Within r2SCAN+rVV10, orthorhombic NiSi (011)/monoclinic Ba3P14 (10-1), lattice match 3 is found to have a shortest interfacial contact distance of 2.19 angstrom and an interface dipole of 1.13 eV.
Within r2SCAN+rVV10, tetragonal NbP (001)/zircon-type ZrSiO4 (110), lattice match 2 is found to have a shortest interfacial contact distance of 2.09 angstrom and an interface dipole of -0.0508 eV.
Within r2SCAN+rVV10, trigonal PtSe2 (0001)/CrVO4-type InVO4 (010) is found to have a shortest interfacial contact distance of 2.92 angstrom and an interface dipole of -1.62 eV.
Within r2SCAN+rVV10, 1T-PtTe2 (0001)/hexagonal GaN (10-10) is found to have a shortest interfacial contact distance of 2.75 angstrom and an interface dipole of -0.456 eV.
Within r2SCAN+rVV10, orthorhombic LaRh (010)/orthorhombic GdScO3 (001) is found to have a shortest interfacial contact distance of 2.38 angstrom and an interface dipole of -0.219 eV.
face-centered cubic Au (100)/hexagonal BaNiO3 (10-10) was studied in r2SCAN+rVV10, where its shortest interfacial contact distance equals 3.25 angstrom and its interface dipole equals 1.46 eV.
body-centered cubic Nb (110)/cubic LaP (100) was studied in r2SCAN+rVV10, where its shortest interfacial contact distance equals 2.51 angstrom and its interface dipole equals 1.32 eV.
Within r2SCAN+rVV10, hexagonal WC (10-10)/rhombohedral CuGaO2 (01-12) is found to have a shortest interfacial contact distance of 2.05 angstrom and an interface dipole of 0.608 eV.
Within r2SCAN+rVV10, face-centered cubic Ag (111)/cubic Cu3VS4 (110) is found to have a shortest interfacial contact distance of 2.53 angstrom and an interface dipole of 0.193 eV.
rhombohedral Ti2O3 (0001)/cubic ZnTe (111)A, lattice match 2 was studied in r2SCAN+rVV10, where its shortest interfacial contact distance equals 2.54 angstrom and its interface dipole equals 0.0634 eV.
Within r2SCAN+rVV10, cubic TaC (100)/tetragonal SrO2 (001) is found to have a shortest interfacial contact distance of 1.77 angstrom and an interface dipole of -0.775 eV.
face-centered cubic Pt (100)/tetragonal NiSi3P4 (100) was studied in r2SCAN+rVV10, where its shortest interfacial contact distance equals 2.24 angstrom and its interface dipole equals 0.552 eV.